Computed values

## gas-phase dissociation HfEtCl2 → HfCl2 + C2H5
CCSD(T)//ωB97X-D3(BJ) results
remark: not checked against measurements; spin-contaminated
energy required to break the bond at T = 0 K: 2.82 eV

## bare Si(100), with buckled dimers (p(2×2)) versus amorphous Si3N4 with 4.3 NH2 and 4.3 NH per nm², initial uptake of Si2H6 with no inhibitor, precursor at 10 Pa
transition-state theory on r²SCAN+rVV10 (no better than guessing on published processes) results
remark: this method missed its lab check on sticking probabilities; first steps on ideal surfaces, not a film's selectivity; one patch of a glass that a learned potential made; the limits are for a further step that takes 1 s or no time; the slab has a lower form; this approach missed its lab check on selectivity; uptake on Si3N4 may be too low
lower limit on log10 of the uptake rate on the bare Si surface normalized to that on Si3N4 at 500 °C: 6.8
lower limit on log10 of the uptake rate on the bare Si surface normalized to that on Si3N4 at 600 °C: 5.2
upper bound on log10 of the ratio of the uptake rate on bare Si to that on Si3N4 at 500 °C: 8.1
upper bound on log10 of the ratio of the uptake rate on bare Si to that on Si3N4 at 600 °C: 7.1

## Fe-substituted m-phase HfO2 (P21/c) with a Fe cation fraction of 12.5% and a compensating O-vacancy fraction of 3.12%, zero stress, one Hf28Fe4O62 special quasirandom structure (SQS)
DFT (LDA) results
remark: the gap is narrow, which makes responses unsure
mean strain-clamped static permittivity, electronic plus ionic: 18.4
lowest principal low-frequency permittivity at constant strain, electronic plus ionic: 15.6
intermediate principal component of the static permittivity tensor (clamped): 18.7
highest principal static relative permittivity at constant strain: 21.0

## an O vacancy with 2 Al in place of 2 Hf beside it near the interface of amorphous HfO2 on amorphous In2O3, 1.0 Å into the amorphous HfO2 from interface 1
HISS results
remark: one site in one model; a lower structure may be missing; a hybrid's energy for a metal is a doubtful reference; not checked against measurements
passivation reaction energy (negative if exothermic) exchanging atoms with fcc Al and hcp Hf (Fermi level at mid-gap of amorphous In2O3): 6.83 eV

## a-In–Ga–Zn–O with cation ratio In:Ga:Zn = 1:3:2, In atom (neighbours O at 2.08, 2.11, 2.11, 2.14, 2.26 and 2.27 Å; nearest metal Ga at 3.08 Å; 5.13 Å from the defect) at an O vacancy holding one H (charge 0; as H on metal; the missing O was bonded to 1 In, 1 Ga and 1 Zn; nearest metals Zn at 1.8 Å, Ga at 1.8 Å, In at 2.5 Å, Ga at 3.1 Å and Zn at 3.2 Å)
LAK on r²SCAN geometries results
remark: a learned potential made the glass; this form is never the stable one in HSE06
s contribution to the local spin moment in the PAW sphere: 0.002 electrons
p-projected spin density integrated over the atomic PAW sphere: 0.002 electrons
atomic d spin population ρd within the PAW radius: 0.001 electrons

## third transition state for Ge–Sn bond cleavage in Ge(OH)3-SnH3 (GeSn cluster model) by HF in water, 3 further explicit waters, etchant at 1 mol/L, associative path; at this point: H transfer
ωB97M-V/SMD//B3LYP-D4 results
central Ge atomic charge (IAO): 1.85 e
leaving Sn atom charge (IAO): 0.15 e

## nitrided SiO2 on 4H-SiC(11-20), C atom (bonded to 4 Si at 1.91 to 1.96 Å; 0.6 Å into the 4H-SiC from the interface) in a stack
HSE06 ΔSCF results
remark: atoms' shifts narrowly missed their lab check; one small model of the interface
C 1s binding energy shift relative to the average inside the 4H-SiC: 0.79 eV

## gaseous SiF(OH)⁺, doublet, cation of: fluoro(hydroxo)silicon
ωB97X-D3(BJ) results
harmonic frequency ω_1 (of 6 modes, lowest first): 302 cm-1
harmonic frequency ω_2 (of 6 modes, lowest first): 408 cm-1
harmonic frequency ω_3 (of 6 modes, lowest first): 618 cm-1
harmonic frequency ω_4 (of 6 modes, lowest first): 947 cm-1
harmonic frequency ω_5 (of 6 modes, lowest first): 1136 cm-1
harmonic frequency ω_6 (of 6 modes, lowest first): 3798 cm-1

## a-In–Ga–Zn–O with cation ratio In:Ga:Zn = 10:1:1, O atom (neighbours Ga at 1.86 Å (which has 4 O), In at 2.05 Å (5 O), In at 2.28 Å (6 O), In at 2.57 Å (6 O); 2.08 Å from the defect) at an O vacancy (charge +2; the missing O was bonded to 2 In and 1 Ga; nearest metals In at 2.0 Å, In at 2.2 Å, Ga at 2.3 Å, In at 3.6 Å and Zn at 3.8 Å)
r²SCAN with a full core hole results
remark: such values missed their lab check; a learned potential made the glass; includes a lasting rearrangement of the glass
O K-edge onset energy relative to that of the same atom in the defect-free cell: -0.67 eV
O K-edge XANES centroid shift (same atom, with defect minus without): 0.08 eV

## wurtzite GaN (P63mc), Al on Ga's site next to interstitial F, charge -1
DFT-r2SCAN results
q_Bader(Ga) averaged over 2 atoms 3.4 Å from the defect center: 1.61 e
Bader charge of one Ga atom 3.5 Å from the defect center: 1.61 e
Bader charge of one Ga atom 3.6 Å from the defect center: 1.61 e

## amorphous indium tungsten oxide (In:W = 14:1 in atomic ratio) with interstitial hydrogen, q = +1, hydroxyl with O–W = 2.08 Å and O–In = 2.21 Å, next O at 2.35 Å from H
DFT-r2SCAN results
remark: a learned potential made the glass; this method's wavenumbers just missed their lab check
ω(O-H), harmonic stretch: 3767 cm-1
length of the O–H bond: 0.965 angstrom
Bader charge on H: 0.59 e

## a-In–Ga–Zn–O with cation ratio In:Ga:Zn = 2:3:1, Ga atom (bonded to 4 O; 3.69 Å from the defect) at an O vacancy (charge +2; the missing O was bonded to 1 In and 2 Ga; nearest metals In at 2.2 Å, Ga at 2.2 Å, Ga at 2.3 Å, In at 3.4 Å and Zn at 3.4 Å)
HSE06 on r²SCAN geometries results
remark: such values missed their lab check; a learned potential made the glass
⁷¹Ga quadrupolar coupling constant C_Q: -28.1 MHz

## α-Sb2Te3, titanium interstitial, atoms exchanged with reservoirs of the pure elements
rev-vdW-DF2 with HSE06 band edges results
remark: an unsure finite-size correction; a lower state may be missing; not checked against measurements
defect formation enthalpy with the Fermi energy at midgap: 0.28 eV
energetically most favorable charge state, Fermi level halfway between VBM and CBM: 2 e

## a-In–Ga–Zn–O with cation ratio In:Ga:Zn = 1:4:1, Ga atom (neighbours O at 1.80, 1.84 and 1.87 Å; nearest metal Ga at 2.94 Å; 1.86 Å from the defect) with the most spin in its sphere at an O vacancy (charge +1; the missing O was bonded to 1 In and 2 Ga; nearest metals Ga at 1.8 Å, Ga at 1.9 Å, In at 2.2 Å, Ga at 3.0 Å and Ga at 3.2 Å)
LAK on r²SCAN geometries results
remark: not checked against measurements; a learned potential made the glass; the isotropic part lacks core polarization; this form is never the stable one in HSE06
isotropic hyperfine parameter for ⁶⁹Ga: 1137 MHz
⁶⁹Ga hyperfine tensor eigenvalue closest to zero: 1071 MHz
intermediate-magnitude ⁶⁹Ga A-tensor principal component: 1073 MHz
largest-magnitude principal component of the gallium-69 hyperfine interaction: 1267 MHz

## an isolated pair of neutral Mn and Sn atoms, lowest electronic state found, spin-unrestricted
scalar-relativistic Hartree-Fock results
remark: unlike r2SCAN's
excess of α over β electrons at an interatomic distance of 0.9 Å: 5
excess of α over β electrons at an interatomic distance of 1.1 Å: 5
excess of α over β electrons at an interatomic distance of 1.2 Å: 1
excess of α over β electrons at an interatomic distance of 1.3 Å: 7
excess of α over β electrons at an interatomic distance of 1.4 Å: 5
excess of α over β electrons at an interatomic distance of 1.6 Å: 3

## CH3CH(CH3)NCHCNCH(CH3)CH3* → CH3CH(CH3)NCCHNC(CH3)CH3* + H* on Co/Si-terminated CoSi(100)
rev-vdW-DF2 results
remark: not checked against measurements
surface reaction energy ΔE, each adsorbate in its own cell: 0.49 eV

## Cl on O's site in amorphous Ga-Zn oxide (Ga:Zn = 1:5), at an O site originally bonded to Ga at 1.82 Å, Ga at 1.84 Å, Zn at 1.98 Å, Fermi level at the conduction band minimum, against ½Cl2 and ½O2
HSE06 (relaxed in HSE06) results
remark: a learned potential made the glass; not checked against measurements; one site in one model; the ion has left its site, so it's more like an interstitial near a neutral vacancy
formation energy in charge state -1: 1.88 eV

## otherwise unpassivated Si(001)-(2×1), reaction SiH2* → SiH* + H* (decomposition of an adsorbed fragment; the group's H moves to a surface Si atom that is bonded to its site) bridging neighbouring atoms of two dimers in one row (Ge and Ge), A = 2.36 nm² per surface cell
HSE06-D3(BJ)//r²SCAN+rVV10 results
remark: not checked against measurements
reaction energy to the product at the most stable site found: -0.46 eV

## Sc + Se system (two neutral atoms in free space), lowest-lying state found, classical elastic scattering, repulsive part of the interaction, vs. relative kinetic energy
scalar-relativistic CCSD(T) results
remark: not checked against measurements; less sure, as one determinant describes the pair poorly
σm at 100 eV: 4.00 Å²
σm at 300 eV: 2.38 Å²
σm at 1000 eV: 1.17 Å²
σm at 3000 eV: 0.578 Å²

## β-Si3N4(0001) with 6.0 NH2 and 6.0 NH per nm², N atom (in Cl4H5HfN3Ta; bonded to H, Ta and Hf) of the adsorbed product of the step Hf-N-H* + TaCl5 → Hf-N-TaCl4* + HCl (earlier: HfCl4 binds at N-H and loses Cl as HCl, then NH3 replaces the grafted group's Cl with NH2, releasing HCl (three times)), coverage 0.67 per nm²
r²SCAN ΔSCF on r²SCAN+rVV10 geometries results
remark: its lab check passed, but had no case like this; the product may have lower forms
N 1s BE (vs. E_vac of the adsorbate-free surface, one-point calibration to experiment): 399.94 eV
XPS chemical shift of N 1s from the substrate component: -0.48 eV
ΔBE_initial(N 1s) vs. substrate peak: -0.14 eV
final-state relaxation term in BE(N 1s) − BE(substrate N 1s): -0.34 eV

## Si, nitrogen-hydrogen pair (N_i–H_i), charge 0, C1 symmetry, local vibrational mode: the 3rd highest of 4
RPBE at r²SCAN's lattice results
remark: the structure may be metastable in r2SCAN
harmonic frequency calculated in the 64-atom host supercell with one k-point: 1027 cm-1

## MoO2Cl2* + SiH3* → MoO2Cl* + SiH3Cl* on Mo(321)
r²SCAN+rVV10//rev-vdW-DF2 results
remark: this method puts whole depositions too far uphill
surface reaction energy ΔE, each adsorbate in its own cell: 1.32 eV

## gas-phase HCOOH fragmenting into HOCH and atomic oxygen, parent molecule: formic acid
B2GP-PLYP-D3(BJ)//ωB97X-D3(BJ) results
remark: not checked against measurements
energy required to break the bond at T = 0 K: 7.54 eV

## an extra Co atom in amorphous Si2N2O, charge 0, mean over cells' lowest sites
r²SCAN+rVV10 on r²SCAN geometries results
remark: not checked against measurements; a learned potential made the glass; the guest binds to a flaw of the glass in some cells; the glass settled further in some cells
insertion energy relative to bulk Co: 1.67 eV
solution energy relative to an isolated Co atom: -3.23 eV

## B adsorbed on Ni/Si-terminated NiSi(111), axes b < a < c, 1.3 B atoms/nm², most stable site
r²SCAN+rVV10 on rescaled rev-vdW-DF2 geometries results
remark: the same calculation in rev-vdW-DF2 missed its lab check on pure metals
adsorption energy of B relative to gas-phase BH3 − 3/2 H2 (negative = exothermic): -1.09 eV

## amorphous SiO2 surface with an OH density of 4.1 nm⁻², HfCl4 adsorbed on a full inhibitor layer of (dimethylamino)trimethylsilane (bound by SiMe3(NMe2) + H* → SiC3H9* + C2H7N; 2.8 per nm²), less one molecule per cell,, A = 1.45 nm² per cell
r²SCAN+rVV10 results
remark: not checked against measurements; one patch of a glass that a learned potential made; the slab has a lower form
adsorption energy of the intact molecule, negative when bound: -0.91 eV

## Ru(tmm)(CO)2 adsorbed on Ru/Si-terminated CsCl-type RuSi(110), tmm: trimethylenemethane
rev-vdW-DF2 results
remark: this method missed its lab check
formation energy (reference phases: Ru(s), CH4(g), H2O(g), H2(g)): 6.42 eV

## amorphous InGaZnO4 of low density (5.53 g/cm³), O atom (neighbours Ga at 1.88 Å (which has 4 O), In at 2.12 Å (5 O), In at 2.18 Å (5 O); 2.89 Å from the defect) at an O vacancy (charge +2; the missing O was bonded to 3 In; nearest metals In at 2.3 Å, In at 2.4 Å, In at 3.0 Å, Ga at 3.5 Å and In at 3.6 Å), 1 eV broadening, energy scale calibrated to ZnO's measured peak
r²SCAN with a full core hole results
remark: such values missed their lab check; a learned potential made the glass; includes a lasting rearrangement of the glass
O K-edge absorption threshold (taken at a cross-section of 0.25 Mb): 531.12 eV
spectral centroid Ec of the oxygen K-edge absorption in the range 528 to 548 eV: 538.19 eV
X-ray absorption peak energy Ep (O K edge, 1st of 2 peaks): 533.0 eV
O K-edge absorption peak energy (2nd of 2 peaks): 538.4 eV

## coherent rutile TiO2/SnO2 multilayer with periodic (100) stacking, single-domain P2/m phase at 0 K, repeating sequence of 3 and 1 cation layers, strain clamped at the stress-free state, undistorted rutile axes
DFT (LDA) results
remark: the same calculation in r2SCAN+rVV10 missed its lab check; functionals disagree on whether it's polar; undoped rutile TiO2 comes out much too soft
cross-plane relative permittivity εr between applied fields of ±1 MV/cm: 40.7
dielectric polarisation induced along the layer normal by a 1 MV cm⁻¹ field: 3.52 μC/cm²
volumetric energy density on charging to 1 MV cm⁻¹ perpendicular to the layer planes: 1.76 J/cm³

## a-In–Ga–Zn–O with cation ratio In:Ga:Zn = 3:1:2, O atom (neighbours Zn at 1.96 Å (which has 5 O), In at 2.05 Å (5 O), In at 2.07 Å (5 O)), quenched, defect-free, sample ID 4, 1 eV broadening applied, energy calibrant: measured ZnO peak
r²SCAN with a full core hole results
remark: such values missed their lab check; a learned potential made the glass
O K-edge absorption threshold (taken at a cross-section of 0.25 Mb): 531.02 eV
spectral centroid Ec of the oxygen K-edge absorption in the range 528 to 548 eV: 538.52 eV
X-ray absorption peak energy Ep (O K edge, 1st of 3 peaks): 532.2 eV
O K-edge absorption peak energy (2nd of 3 peaks): 534.7 eV
O K-edge absorption peak energy (3rd of 3 peaks): 539.8 eV

## Al + Zr system (two neutral atoms in free space), lowest-energy state found, with respect to the isolated atoms
scalar-relativistic LDA results
remark: not checked against measurements
interaction energy at a separation of 0.2 Å: 9705.5 eV
interaction energy at a separation of 0.25 Å: 5980.5 eV
interaction energy at a separation of 0.3 Å: 3891.6 eV
interaction energy at a separation of 0.35 Å: 2668.7 eV
interaction energy at a separation of 0.4 Å: 1914.8 eV
interaction energy at a separation of 0.45 Å: 1413.3 eV

## rutile TiO2 with 2 Ti replaced by Ga and 1 oxygen vacancy in a supercell of 8 formula units, lowest-energy configuration found, (101) film coherently strained to IrO2, space group P1
DD-PBE0 on r²SCAN+rVV10 geometries results
remark: not checked against measurements; for one orientation of the dopants
calculated bandgap energy: 3.55 eV